Computed values

Formula	Symmetry	System	Functional	Remark	γ_surf [J/m^2]
cuprite Cu₂O(111) surface	-	4.8 Å thick film	PBE+D3(BJ)+U	doubtful: it includes the strain energy of another functional's geometry	1.10
Al3As2Sb	Imm2	(010) surface, 18.8 Å film	PBE+D3(BJ)	doubtful: it includes the strain energy of another functional's geometry	0.94
Cu₃Pt(100) surface	P2/m, no. 10	12.6 Å thick film	r2SCAN meta-GGA	doubtful: it includes the strain energy of another functional's geometry	2.03
Cd5STe4	R3m	(11-20) surface, 9.2 Å film	PET-MAD-S 1.6 (machine-learned potential)	-	0.25